Simulation summary

Formula & Space group & System & Method & Remark & Result \\
\hline
Sr6PtBi2 & P-62m & neutral Sr-on-Bi antisite, 27-atom cell & rMS-RPBEl & - & density of states within about 0.4 eV of the Fermi energy 0.685 states/eV per atom \\
La8Ge3Se5 & No. 166 & neutral missing Se atom (site 2 of 3), 32-atom cell & r²SCAN+SOC & - & density of states within about 0.4 eV of the Fermi energy 0.367 states/eV per atom \\
Sc2ZnAl3 & No. 166 & Lu-for-Sc substitution, 1 in 8 & DFT-PBEsol & - & density of states within about 0.4 eV of the Fermi energy 0.673 states/eV per atom \\
BaNb7O9 & No. 123 & Na-for-Nb substitution (site 1 of 3), 1 in 14 & DFT (r2SCAN) & - & density of states within about 0.4 eV of the Fermi energy 0.206 states/eV per atom \\
RuCo2Ni3Al6 & No. 25 & neutral missing Ni atom (next to 8 Al, 2 Co, 3 Ni and 1 Ru), 24-atom cell & DFT-PBEsol & - & density of states within about 0.4 eV of the Fermi energy 0.461 states/eV per atom \\
Au4Ga3Sn3 & No. 156 & - & TPSS & doubtful & density of states within about 0.4 eV of the Fermi energy 0.356 states/eV per atom \\
Ca4MgCo3S8 & No. 42 & - & DFT-PBEsol & - & density of states within about 0.4 eV of the Fermi energy 0.507 states/eV per atom; near-EF spin polarization -11.63 %; maximum spin magnetic moment on a single atom 0.538 μB; CaMgS2–CaCoS2 mixing energy (Pmmn endmembers as reference) 79.58 meV/atom \\
RuPt4Al2 & I4mm & - & hybrid DFT (HSE06) & - & density of states within about 0.4 eV of the Fermi energy 0.509 states/eV per atom \\
RuB2 & No. 59 & Al-for-B substitution, 1 in 16 & DFT (r2SCAN) & - & density of states within about 0.4 eV of the Fermi energy 0.248 states/eV per atom \\
L10 VRh & - & Fe-for-vanadium substitution, 1 in 16 & DFT (r2SCAN) & - & density of states within about 0.4 eV of the Fermi energy 0.967 states/eV per atom; near-EF spin polarization 3.22 %; total spin magnetic moment of the cell 0.513 μB; maximum spin magnetic moment on a single atom 2.556 μB \\
permingeatite (Cu3SbSe4) & - & Pb-for-Cu substitution (site 2 of 2), 16.7% Pb & DFT (LDA) & - & density of states within about 0.4 eV of the Fermi energy 0.543 states/eV per atom \\
Mg5Hf3 & No. 123 & In-for-Mg substitution (site 3 of 3), 1 in 20 & DFT-PBEsol & - & density of states within about 0.4 eV of the Fermi energy 0.651 states/eV per atom \\
PdCu3N & No. 221 & - & sX-LDA & - & density of states within about 0.4 eV of the Fermi energy 0.040 states/eV per atom \\
TaNb3Co8Al4 & Pm-3m & - & DFT-PBEsol & - & density of states within about 0.4 eV of the Fermi energy 0.530 states/eV per atom; near-EF spin polarization 9.43 %; maximum spin magnetic moment on a single atom 0.992 μB; magnetocrystalline anisotropy energy (MAE, easy axis positive) 0.000 meV/atom; Ku 0.000 MJ/m³; orbital part of the moment on the most strongly magnetic element 0.038 μB \\
CaAgGe2 & No. 62 & - & DFT-PBEsol & - & density of states within about 0.4 eV of the Fermi energy 0.281 states/eV per atom \\
AgCuGa & P-6m2 & neutral Ag-on-Cu antisite, 36-atom cell & DFT (r2SCAN) & doubtful & density of states within about 0.4 eV of the Fermi energy 0.277 states/eV per atom \\
NbWV2S8 & No. 156 & neutral interstitial O atom, 36-atom cell & r²SCAN+rVV10 & - & density of states within about 0.4 eV of the Fermi energy 0.237 states/eV per atom; near-EF spin polarization -29.54 %; total spin magnetic moment of the cell 8.058 μB; maximum spin magnetic moment on a single atom 0.990 μB \\
Ir2Si & No. 62 & Ga-for-Si substitution, 1 in 8 & DFT (r2SCAN) & - & density of states within about 0.4 eV of the Fermi energy 0.438 states/eV per atom \\
SrCd6Zn3Ag & No. 187 & - & DFT-PBEsol & - & density of states within about 0.4 eV of the Fermi energy 0.344 states/eV per atom; highest Gamma-point phonon wavenumber of the calculated cell 165.5 cm⁻¹; SrCd6Zn4–SrCd6Ag4 mixing energy (P-6m2 endmembers as reference) -0.958 meV/atom \\
Ba3Cu4P4 & No. 164 & - & SOGGA & - & density of states within about 0.4 eV of the Fermi energy 0.446 states/eV per atom \\
Mo2RuAl5 & No. 123 & Fe-for-Ru substitution, 1 in 4 & hybrid DFT (HSE06) & doubtful: the cells may be in different spin or electronic states, so their differences needn't come from the stated change & density of states within about 0.4 eV of the Fermi energy 0.336 states/eV per atom \\
BaRhAl6 & P4/mmm & neutral Rh vacancy, 32-atom cell & hybrid DFT (HSE06) & - & density of states within about 0.4 eV of the Fermi energy 0.294 states/eV per atom \\
Hf3Te2 & I4/mmm & K substituting for Hf (13-fold site), 1 in 15 & DFT (LDA) & - & density of states within about 0.4 eV of the Fermi energy 0.556 states/eV per atom \\
MgFeC2O6 & No. 148 & Cd-for-Fe substitution, 1 in 4 & optB88-vdW & - & density of states within about 0.4 eV of the Fermi energy 0.239 states/eV per atom; near-EF spin polarization -100 %; total spin magnetic moment of the cell 12 μB; maximum spin magnetic moment on a single atom 3.591 μB \\
Pt3SeS3Te2 & No. 156 & neutral S self-interstitial, 36-atom cell & HSE06+D3(BJ) & - & density of states within about 0.4 eV of the Fermi energy 0.226 states/eV per atom \\
ordered Sn0.125Si0.875 & No. 11 & Al-for-Sn substitution, 1 in 8 & DFT-PBEsol & - & density of states within about 0.4 eV of the Fermi energy 0.142 states/eV per atom \\
LiUFe4P4 & No. 65 & - & TM & - & density of states within about 0.4 eV of the Fermi energy 0.753 states/eV per atom \\
TaMo4N5 & No. 38 & neutral missing Mo atom (site 4 of 4), 50-atom cell & hybrid DFT (HSE06) & - & density of states within about 0.4 eV of the Fermi energy 0.352 states/eV per atom \\
6R-TaS2 & - & F-for-S substitution (site 4 of 4), 1 in 16 & r²SCAN+D3(BJ) & - & density of states within about 0.4 eV of the Fermi energy 0.510 states/eV per atom \\
MnNi5Sb & No. 123 & - & BEEF-vdW & - & density of states within about 0.4 eV of the Fermi energy 0.895 states/eV per atom; near-EF spin polarization 19.28 %; maximum spin magnetic moment on a single atom 3.330 μB \\
KOsOBr4 & - & sheet & DFT (r2SCAN) & - & density of states within about 0.4 eV of the Fermi energy 0.628 states/eV per atom \\
Mo2VReTe8 & Pmm2 & - & DFT (r2SCAN) & - & density of states within about 0.4 eV of the Fermi energy 0.307 states/eV per atom; near-EF spin polarization -2.02 %; maximum spin magnetic moment on a single atom 1.282 μB \\